We ran HSE06 at r2SCAN's lattice on N on O's site next to interstitial H in monoclinic ZrO2 (P21/c) (charge +2, at a 3-fold site of O, C1 symmetry) and found that its distance H···O (to the nearest acceptor that the defect's H faces) is 2.137 Å and its bond length N-H (at the defect) is 1.019 Å. When a vacancy of Hf next to interstitial H in HfO2 (Pca21) (charge -3, C1 symmetry, atom: the defect's H, with 1 O as neighbours) is calculated with r²SCAN, the distance H···O (to the nearest acceptor that the O-H faces) is 2.32 Å, the distance O···O (to the nearest acceptor that the O-H faces) is 2.75 Å and the angle O-H···O (to the nearest acceptor that the O-H faces) is 106 degrees. We ran RPBE at r2SCAN's lattice on N on O's site next to interstitial H in β-Ga2O3 (C2/m) (charge 0, at a 3-fold site of O, Cs symmetry) and found that its distance H···O (to the nearest acceptor that the defect's H faces) is 1.694 Å and its bond length N-H (at the defect) is 1.034 Å. We ran r²SCAN on the In_{Sn}-Hᵢ associate in cassiterite (SnO₂) (charge 0, C1 symmetry, atom: the defect's H, with 1 O as neighbours) and found that its distance H···O (to the nearest acceptor that the O-H faces) is 2.07 Å, its distance O···O (to the nearest acceptor that the O-H faces) is 3.04 Å and its angle O-H···O (to the nearest acceptor that the O-H faces) is 168 degrees. We ran r²SCAN on Hᵢ in c-In₂O₃ (charge +1, C1 symmetry, atom: the defect's H, with 1 O as neighbours) and found that its distance H···O (to the nearest acceptor that the O-H faces) is 1.78 Å, its distance O···O (to the nearest acceptor that the O-H faces) is 2.61 Å and its angle O-H···O (to the nearest acceptor that the O-H faces) is 139 degrees. When the Hᵢ-Oᵢ associate in alpha-quartz SiO₂ (charge state +1, C1 symmetry) is calculated with PBEsol at r2SCAN's lattice, the distance H···O (to the nearest acceptor that the defect's H faces) is 1.58 Å and the bond length O-H (at the defect) is 1.022 Å. When the N_{O}-Hᵢ associate in ZnO (charge state 0, Cs symmetry) is calculated with HSE06 at r2SCAN's lattice, the distance H···O (to the nearest acceptor that the defect's H faces) is 2.325 Å and the bond length N-H (at the defect) is 1.026 Å. When the B_{Mg}-Hᵢ associate in MgO (charge +2, Cs symmetry, atom: the defect's H, with 1 O as neighbours) is calculated with r²SCAN, the distance H···O (to the nearest acceptor that the O-H faces) is 2.31 Å, the distance O···O (to the nearest acceptor that the O-H faces) is 3.02 Å and the angle O-H···O (to the nearest acceptor that the O-H faces) is 130 degrees.